Task: estimate the r2SCAN+rVV10 result for hexagonal Ba2RhCu (P63/mmc).
Answer: states at the Fermi level 0.31 per eV per atom

Task: estimate the r²SCAN result for monoclinic Y6Ag2S (P21/c).
Answer: states at the Fermi level 0.80 per eV per atom

Q: What does r²SCAN give for monoclinic Hf2TiPd2Cu2As4 (Pm)?
A: The states at the Fermi level is 0.38 per eV per atom.

Task: estimate the r2SCAN+rVV10 result for 3R-Ta2CS2 (R-3m).
Answer: states at the Fermi level 0.28 per eV per atom

Q: What does r²SCAN give for orthorhombic Eu2Co2GeC (Immm)?
A: The states at the Fermi level is 0.74 per eV per atom.

Q: What does r²SCAN give for tetragonal ScZrIn6 (P4/mmm)?
A: The states at the Fermi level is 0.35 per eV per atom.

Task: estimate the r²SCAN result for Sc3Au2Zn2 (Cmmm).
Answer: states at the Fermi level 0.80 per eV per atom

Q: What does r²SCAN give for rhombohedral Ba2NiPo3O12 (R-3m)?
A: The states at the Fermi level is 0.10 per eV per atom.

Q: What does r2SCAN+U give for rhombohedral Tl2MgCr3F12 (R-3m)?
A: The states at the Fermi level is 0.24 per eV per atom.

Task: estimate the r²SCAN result for MgPd2P (Pnma).
Answer: states at the Fermi level 0.26 per eV per atom

Q: What does r²SCAN give for tetragonal Ni5GeB2 (I4/mcm)?
A: The states at the Fermi level is 0.47 per eV per atom.

Task: estimate the r²SCAN result for orthorhombic CaAg2SnSe4 (Imma).
Answer: states at the Fermi level 0.41 per eV per atom

Q: What does r²SCAN give for tetragonal Sc4Ir3Al16 (P4/mmm)?
A: The states at the Fermi level is 0.21 per eV per atom.

Q: What does r²SCAN give for tetragonal Sr2Rh4Sn3Sb (P-4m2)?
A: The states at the Fermi level is 0.51 per eV per atom.

Task: estimate the r²SCAN result for tetragonal BaPd2In2Ga (P4/mmm).
Answer: states at the Fermi level 0.37 per eV per atom

Q: What does r²SCAN give for orthorhombic NaSi6 (Cmcm)?
A: The states at the Fermi level is 0.26 per eV per atom.